| compound | space group | case | theory | result |
|---|---|---|---|---|
| Mg2La2Bi2O | I4/mmm | - | GGA-PBEsol | density of states within about 0.4 eV of the Fermi level 0.469 states/eV per atom |
| CaMg11Pd | C2/m | neutral Pd vacancy, 52-atom cell | HISS | density of states within about 0.4 eV of the Fermi level 0.406 states/eV per atom |
| nickel monosilicide | Pmmn | antimony dopant on a silicon site, 1-in-16 replacement | r²SCAN+SOC | density of states within about 0.4 eV of the Fermi level 0.327 states/eV per atom |
| ScIrO4 | P21/c | - | GGA-PBEsol | density of states within about 0.4 eV of the Fermi level 0.575 states/eV per atom; shear modulus (Hill average) 68.93 GPa; Young's modulus (Hill average) 184.4 GPa; Poisson's ratio (Hill average) 0.337; longitudinal speed of sound in a polycrystal 6.091 km/s; transverse speed of sound in a polycrystal 3.017 km/s |
| CoNi3Cu4 | P-4m2 | - | r²SCAN | density of states within about 0.4 eV of the Fermi level 0.809 states/eV per atom; spin polarisation near the Fermi level -57.74 %; largest spin moment on one atom 1.958 μB |
| Zr4C3O | Cmmm | - | LDA | density of states within about 0.4 eV of the Fermi level 0.261 states/eV per atom |
| TaVAl | Imma | neutral V-on-Ta antisite, 36-atom cell | MS-B86bl | density of states within about 0.4 eV of the Fermi level 0.816 states/eV per atom |
| Ni4AgIn | F-43m | neutral antisite silver on the indium sublattice, supercell of 24 atoms | r²SCAN | density of states within about 0.4 eV of the Fermi level 0.925 states/eV per atom; spin polarisation near the Fermi level -35.04 %; largest spin moment on one atom 0.406 μB |